Simulation summary

Formula, Space group, Method, Highest phonon frequency [cm-1], Highest longitudinal phonon frequency at gamma [cm-1], Mean phonon frequency [cm-1], Debye temperature of the mean phonon frequency [K], Widest phonon gap [cm-1], Zero point energy [meV/atom]
AgBSe2, I-42d, r2SCAN, 616, 596, 231, 444, 197, 43.0